[r2SCAN ΔSCF on r2SCAN+rVV10 geometries] hydroxylated (0001) surface of α-Al2O3 with a bridging OH density of 15.3 nm⁻², F atom (bonded to Ti; one of 2 alike) of intact adsorbed TiF4, surface concentration Γ = 0.73 nm⁻² (remark: not checked against measurements): F 1s XPS chemical shift referenced to the F atom bonded to Ti in the free TiF4 molecule = -3.34 eV, F 1s CLS in the initial-state approximation, relative to F bonded to Ti in isolated TiF4 molecules = -2.12 eV, final-state contribution to the F 1s core-level shift relative to F bonded to Ti in gas-phase TiF4 = -1.22 eV
[HSE06 ΔSCF on r2SCAN+rVV10 geometries] bare Si(100), with buckled dimers (p(2×2)), F atom (bonded to Si of the surface; F-surface Si 1.58 Å; one of 2 alike) of reacted NF3 (split into N (on Si) and 3 × F (on Si)), coverage 0.85 per nm² (remark: not checked against measurements; other products may be lower): F 1s XPS chemical shift referenced to the F atom bonded to N in the free NF3 molecule = -3.67 eV
[r2SCAN ΔSCF] quartz (silica) (space group No. 154), fluorine–hafnium complex (F_i–Hf_Si), charge -1, atom: F with 1 Hf at 2.00 Å and 3 O at 2.48 to 2.56 Å, part of the defect (remark: such values missed their lab check, which had only other elements): F 1s XPS chemical shift vs. F on the O site (q = +1) = -7.66 eV, initial-state contribution to the F 1s core-level shift relative to substitutional F on the O site in charge state +1 = -7.02 eV, final-state component of the F 1s CLS (vs. F_O with q = +1) = -0.64 eV
[PBEsol ΔSCF on r2SCAN geometries] 4H-silicon carbide (space group No. 186), fluorine–carbon complex (F_C–C_Si), 4H polytype, charge +3, on the Si site with 4 C at 1.88 to 1.89 Å and the C site with 4 Si at 1.88 to 1.90 Å, atom: F with 3 Si at 1.93 to 2.30 Å, part of the defect (remark: such values missed their lab check, which had only other elements): F 1s XPS chemical shift vs. F on the C site (q = +1) = 0.80 eV
[RPBE ΔSCF on r2SCAN+rVV10 geometries] Ir(111)-(2×2)-O (θ = 1/4, fcc sites), F atom (in a molecule with no bond to the surface; bonded to Cl; F-Cl 1.69 Å) of intact adsorbed ClF3, surface concentration Γ = 0.98 nm⁻² (remark: not checked against measurements; partly dissociated, with a bond stretched by over 18%; at best metastable, as a reacted form is lower; a charge-transfer final state, so the main line may lie higher): F 1s XPS chemical shift from F in the 1.61 Å F–Cl bond of gas-phase ClF3 (work function of the adsorbate-free surface added) = -5.92 eV
[PBEsol ΔSCF on r2SCAN geometries] monoclinic hafnium oxide, vacancy–fluorine complex (V_O–F_O), charge -1, on the O site with 4 Hf at 2.14 to 2.25 Å and the O site with 3 Hf at 2.04 to 2.14 Å, atom: F with 3 Hf at 2.11 to 2.25 Å and 4 O at 2.52 to 2.73 Å, part of the defect (remark: such values missed their lab check, which had only other elements): F 1s XPS chemical shift vs. F on the O site (q = +1) = -0.68 eV
[HSE06 ΔSCF on r2SCAN geometries] monoclinic zirconia, fluorine–germanium complex (F_i–Ge_Zr), charge -3, atom: F with 3 Zr at 2.20 to 2.65 Å and 6 O at 2.32 to 2.75 Å, part of the defect (remark: such values missed their lab check, which had only other elements): F 1s XPS chemical shift vs. F on the O site (q = +1) = -2.60 eV
[PBEsol ΔSCF on r2SCAN+rVV10 geometries] amorphous InGaZnO4 with 6.9 OH per nm², F atom (bonded to Mo, and to In of the surface; one of 2 alike) of intact adsorbed MoF6, coverage 0.86 per nm² (remark: not checked against measurements; one small patch, and a learned potential made the glass; the surface is metastable, as it has a lower form; at best metastable, as a reacted form is lower; a bond of the surface opens): F 1s XPS chemical shift referenced to the F atom bonded to Mo in the free MoF6 molecule = -3.79 eV
[RPBE ΔSCF on r2SCAN+rVV10 geometries] (2×2)-O_hcp/Ru(0001) at θ_O = 0.25, F atom (bonded to 3 Ru of the surface) of reacted CF (split into CO (with O from the slab, on Ru) and F (on Ru)), surface concentration Γ = 0.99 nm⁻² (remark: not checked against measurements; other products may be lower): F 1s binding energy shift relative to F bonded to H in gas-phase HF (work function of the adsorbate-free surface added) = -6.21 eV
[PBEsol ΔSCF on r2SCAN+rVV10 geometries] Mo(110), with half a layer of O in threefold hollows (2×1), F atom (bonded to 3 Mo of the surface; one of 2 alike) of reacted XeF2 (split into Xe (with no bond to the surface) and 2 × F (on Mo)), coverage 0.89 per nm² (remark: not checked against measurements; other products may be lower): F 1s binding energy shift relative to F bonded to Xe in gas-phase XeF2 (work function of the adsorbate-free surface added) = -1.85 eV
[PBEsol ΔSCF on r2SCAN+rVV10 geometries] β-Si3N4(0001) with 6.0 F and 6.0 NH per nm², F atom (bonded to N of the surface) of reacted F2 (split into F (on N) and F (on Si)), coverage 0.67 per nm² (remark: not checked against measurements; other products may be lower; less sure, as electrons probably drifted into a level that the hole pulls down): F 1s core-level shift with respect to F bound to another F in gaseous F2 = -6.07 eV